When CdAgCuGeTe<sub>4</sub> (I-4) is calculated with rev-vdW-DF2, the enthalpy of mixing ΔH<sub>mix</sub> from the I-42m end members Cu<sub>2</sub>CdGeTe<sub>4</sub> and Ag<sub>2</sub>CdGeTe<sub>4</sub> is -1.403 meV/atom.